Computed values

Task: estimate the transition-state theory on optB88-vdW//r2SCAN+rVV10 result for the reaction O-H* + Ru(PhEt)(Et-chd) → O-Ru(PhEt)(Et-chd·H)* (Ru(PhEt)(Et-chd) = (1-ethyl-1,4-cyclohexadiene)(ethylbenzene)ruthenium) at a full inhibitor layer of butylphosphonic acid (bound by BuPO3H2 + OH* → PC4H10O3* + H2O; 0.7 per nm²) on methylated amorphous SiO2 (a model of SiOCH), with 2.8 Si-CH3 and 1.4 OH per nm² (1.45 nm² cell, gas at 10 Pa) (remark: not checked against measurements; one patch of a glass that a learned potential made; the product can fall back, so it assumes a further step that takes 1 s; the slab may have a lower form; with estimated vibrations).
Answer: log10 of the net rate per site in s⁻¹, ignoring competing reactions (150 °C) -13.5, log10 of the net rate per site in s⁻¹, ignoring competing reactions (250 °C) -14.0 and log10 of the net rate per site in s⁻¹, ignoring competing reactions (350 °C) -14.4

Task: estimate the transition-state theory on optB88-vdW//r2SCAN+rVV10 result for the reaction [C5H9O2]* + MoCl5 → Cl* + [C5H9O2]MoCl4 at a full inhibitor layer of pivalic acid (bound by tBuCOOH + NH2* → C5H9O2* + NH3; 3.4 per nm²) on amorphous Si3N4 with 4.3 NH2 and 4.3 NH per nm² (1.16 nm² cell, gas at 10 Pa) (remark: not checked against measurements; from a constrained structure, not a true saddle; its edge-sharing tetrahedra may be unusually reactive; one patch of a glass that a learned potential made; the final products' energy is unknown; the slab has a lower form; with estimated vibrations).
Answer: log10 of the net rate per site in s⁻¹, ignoring competing reactions (250 °C) -50.8, log10 of the net rate per site in s⁻¹, ignoring competing reactions (400 °C) -40.0 and log10 of the net rate per site in s⁻¹, ignoring competing reactions (550 °C) -33.0